Formula, Space group, Functional, Result
anticotunnite cesium selenide, -, AMSET (on r²SCAN's bands), photodiode electron mobility μn 24.9 cm²/(V s); hole mobility in the photodiode 1.0 cm²/(V s)
TbCuAsH, P4/nmm, "Meep, on r²SCAN", WGP extinction ratio at 365 nm 28.4 dB; wire grid polarizer transmission (365 nm) 65 %